We ran PET-OMat-S (machine-learned potential) on Cs at the Ba position (7-fold site) in MgBa2As2 in Cmc21 (1 out of 12) and found that its ΔE_sub is 2.18 eV. When rhombohedral europium oxyfluoride (0001) (12.8 Å thick layer) is calculated with DFT (PBEsol), the electronic density of states near the Fermi level (within about 0.2 eV) is 1.880 states/eV per atom, the spin polarization near the Fermi level is 100 % and the maximum atom-resolved spin moment is 6.061 Bohr magnetons. We ran HSE03 on a slab cut parallel to the (11-20) plane of AgBa2Si (thickness t ≈ 9 Å (ordered-cell indices), Zn substitution at the outermost Ag sites) and found that its theoretical electronic band gap is 0.00 eV. When Ge substituting for P (next to 4 Al) in GaAl5N4P2 in P3m1 (1 in 8) is calculated with DFT (r2SCAN), the length of lattice vector a is 3.327 Å, the lattice parameter c is 16.69 Å, the mean dopant–neighbour distance over the 4 closest atoms is 2.334 Å and the relative change in mean atomic volume is 0.155 %. We ran DFT-LDA on BiAuAg2Ca4 in R-3m (remark: doubtful: it includes the strain energy of another functional's geometry) and found that its E_form is -0.59 eV atom⁻¹. We ran r2SCAN+rVV10 on ReLi2Br6 in P-31m (remark: not the ground state) and found that its average volume per atom is 25.6 Å^3/atom. When InAlSc2N4 in Pm is calculated with GAM, the average high-frequency dielectric constant is 6.117 and the long-wavelength index of refraction (isotropic average) is 2.473. We ran r2SCAN+D3(BJ) on a sheet of Sb4Se3Te3 in Cm (1 layer) (remark: doubtful) and found that its ionization potential is 5.27 eV.